Calculated properties

Crystal & Symmetry & Theory & Frequency of the lowest Γ-point optical mode (negative values denote imaginary frequencies) [cm-1] \\
\hline
In2GaAl3P6 & Cm, #8 & GFN1-xTB (tight binding) & 48.05 \\